{"compound": "tetragonal CoGa3Ni2", "space_group": "P4/mmm", "system": "P = 8 GPa", "method": "SevenNet-0 (machine-learned potential)", "minimum optical phonon frequency ω_min at the Γ point (imaginary modes negative) [cm^-1]": 106.4}
{"compound": "monoclinic tungsten diarsenide", "space_group": "C2/m", "system": "(010) in-plane biaxial strain of +2.4%", "method": "DFT-r2SCAN", "minimum optical phonon frequency ω_min at the Γ point (imaginary modes negative) [cm^-1]": 112.5}
{"compound": "Sr3Se2Te", "space_group": "P-3m1", "method": "DFT-r2SCAN", "minimum optical phonon frequency ω_min at the Γ point (imaginary modes negative) [cm^-1]": 70.85, "lattice thermal conductivity at 300 K, averaged over x, y and z [W/(m K)]": 7.221, "in-plane (⊥ c) lattice thermal conductivity at 300 K [W/(m K)]": 7.100, "c-axis κ_lat at 300 K [W/(m K)]": 7.464, "direction-averaged lattice contribution to the thermal conductivity at 300 K with every element isotopically pure [W/(m K)]": 7.505}
{"compound": "tetragonal ordered Rb2S0.5Se0.5", "space_group": "P4/mmm", "system": "+1% (001) biaxial strain, out-of-plane dimension fixed", "method": "DFT-HSE06", "minimum optical phonon frequency ω_min at the Γ point (imaginary modes negative) [cm^-1]": 43.60}
{"compound": "cubic AsCuZn2", "space_group": "Fm-3m", "method": "PET-OMat-S (machine-learned potential)", "minimum optical phonon frequency ω_min at the Γ point (imaginary modes negative) [cm^-1]": 42.59}
{"compound": "tetragonal NbTa5", "space_group": "P4/mmm", "method": "DFT-HSE06", "minimum optical phonon frequency ω_min at the Γ point (imaginary modes negative) [cm^-1]": 57.65}
{"compound": "cubic BaBiK", "space_group": "F-43m", "method": "DFT-PBEsol", "minimum optical phonon frequency ω_min at the Γ point (imaginary modes negative) [cm^-1]": 80.00, "Δn (ne − no)": 0.000}
{"compound": "trigonal ordered GaAs0.5Sb0.5", "space_group": "P3m1", "system": "P = 4 GPa", "method": "PET-OMAD-S (machine-learned potential)", "minimum optical phonon frequency ω_min at the Γ point (imaginary modes negative) [cm^-1]": 28.45}
{"compound": "monoclinic ordered AlI0.5Br0.5", "space_group": "C2/m", "system": "using the Ga2IBr cell parameters", "method": "r²SCAN+D3(BJ)", "minimum optical phonon frequency ω_min at the Γ point (imaginary modes negative) [cm^-1]": -34.62}
{"compound": "tetragonal AuGaSr4", "space_group": "P4/mmm", "method": "DFT-PBEsol", "minimum optical phonon frequency ω_min at the Γ point (imaginary modes negative) [cm^-1]": 27.79, "basal-plane resistivity due to electron-phonon scattering at 300 K [uOhm cm]": 34.49, "phonon-limited resistivity along the c axis at 300 K [uOhm cm]": 36.11, "λ": 0.341, "conduction-electron mean free path at 300 K [nm]": 6.775}
{"compound": "monoclinic Br4CaTl2", "space_group": "C2/m", "method": "DFT-r2SCAN", "minimum optical phonon frequency ω_min at the Γ point (imaginary modes negative) [cm^-1]": 25.56, "mean clamped-ion dielectric constant": 3.786, "n_avg (long-wavelength limit, mean over directions)": 1.946}
{"compound": "trigonal ordered In0.25Al0.75As", "space_group": "P3m1", "method": "PET-OMAD-S (machine-learned potential)", "minimum optical phonon frequency ω_min at the Γ point (imaginary modes negative) [cm^-1]": 41.04}
{"compound": "trigonal As2CaCu2", "space_group": "P-3m1", "method": "DFT-r2SCAN", "minimum optical phonon frequency ω_min at the Γ point (imaginary modes negative) [cm^-1]": 56.59}
{"compound": "HgMgSe2", "space_group": "Pmc21", "system": "+2.4% biaxial strain in the (001) plane", "method": "DFT-PBEsol", "minimum optical phonon frequency ω_min at the Γ point (imaginary modes negative) [cm^-1]": 21.65}
{"compound": "tetragonal lanthanum arsenate", "space_group": "I41/a", "method": "DFT-r2SCAN", "minimum optical phonon frequency ω_min at the Γ point (imaginary modes negative) [cm^-1]": 111.9, "mean clamped-ion dielectric constant": 3.729, "n_avg (long-wavelength limit, mean over directions)": 1.931, "Δn (ne − no)": -0.016}
{"compound": "tetragonal HfNbSnTi", "space_group": "P4mm", "method": "DFT-PBEsol", "minimum optical phonon frequency ω_min at the Γ point (imaginary modes negative) [cm^-1]": 126.4}
{"compound": "tetragonal Cd3Se4Sn", "space_group": "I-42m", "system": "uniaxially strained by -1% along [100]", "method": "DFT-HSE06", "minimum optical phonon frequency ω_min at the Γ point (imaginary modes negative) [cm^-1]": 37.19}
{"compound": "monoclinic manganese niobate", "space_group": "C2/m", "method": "DFT-r2SCAN", "minimum optical phonon frequency ω_min at the Γ point (imaginary modes negative) [cm^-1]": -29.29}
{"compound": "W2GaC", "space_group": "P63/mmc", "method": "PET-OMat-S (machine-learned potential)", "minimum optical phonon frequency ω_min at the Γ point (imaginary modes negative) [cm^-1]": 50.02}
{"compound": "monoclinic Ag2AuCa3Pt3Sr3", "space_group": "C2", "method": "PET-OMat-S (machine-learned potential)", "minimum optical phonon frequency ω_min at the Γ point (imaginary modes negative) [cm^-1]": 49.11}
{"compound": "orthorhombic ordered CuIn0.5Ga0.5SeO", "space_group": "Fmm2", "method": "DFT-PBEsol", "minimum optical phonon frequency ω_min at the Γ point (imaginary modes negative) [cm^-1]": -36.79}
{"compound": "InSbSSe2", "space_group": "P3m1", "system": "+3% shear strain between [11-20] and [1-100]", "method": "r²SCAN+D3(BJ)", "minimum optical phonon frequency ω_min at the Γ point (imaginary modes negative) [cm^-1]": 36.45}
{"compound": "InAl3Se4", "space_group": "P63mc", "system": "at 4.5 GPa", "method": "rVV10", "minimum optical phonon frequency ω_min at the Γ point (imaginary modes negative) [cm^-1]": 19.41}
{"compound": "monoclinic BFS", "space_group": "P21/m", "method": "PET-MAD-S 1.6+D3(BJ) (machine-learned potential)", "minimum optical phonon frequency ω_min at the Γ point (imaginary modes negative) [cm^-1]": 71.35}